Calculated properties

optB86b-vdW predicts that the lithium strontium gold oxide LiSr<sub>2</sub>AuO<sub>4</sub> [P4/mmm, tetragonal] (remark: without LO-TO splitting) has a highest optical phonon frequency at Γ of 609 cm^-1.
rVV10 gives GeAs<sub>2</sub>Te<sub>4</sub> [R-3m, rhombohedral] (-2.4% axial strain in the [1-100] direction) (remark: without LO-TO splitting) a highest optical phonon frequency at Γ of 183 cm^-1.
r2SCAN+D3(BJ)-ATM gives LiAgGa2S4 [I-4] (remark: without LO-TO splitting) a highest optical phonon frequency at Γ of 373 cm^-1.
PET-OMat-S (machine-learned potential) predicts that intermetallic ZrNiCuAl [P-3m1, trigonal] (remark: without LO-TO splitting) has a highest optical phonon frequency at Γ of 327 cm^-1.
SOGGA predicts that intermetallic PtPdPb<sub>4</sub> [P4/mmm, tetragonal] (remark: without LO-TO splitting) has a highest optical phonon frequency at Γ of 127 cm^-1.
r2SCAN gives ordered Mg<sub>0.5</sub>Cd<sub>0.5</sub>S<sub>0.25</sub>Se<sub>0.75</sub> [P3m1, trigonal] (+1% biaxial strain parallel to (11-20)) (remark: without LO-TO splitting) a highest optical phonon frequency at Γ of 351 cm^-1.
r2SCAN predicts that the molybdenum arsenide MoAs<sub>2</sub> [C2/m, monoclinic] (applied [001]–[010] shear of +6.75%) (remark: without LO-TO splitting) has a highest optical phonon frequency at Γ of 306 cm^-1.
SevenNet-0 (machine-learned potential) gives the tin selenide SnSe<sub>2</sub> [P2<sub>1</sub>, monoclinic] (remark: without LO-TO splitting) a highest optical phonon frequency at Γ of 221 cm^-1.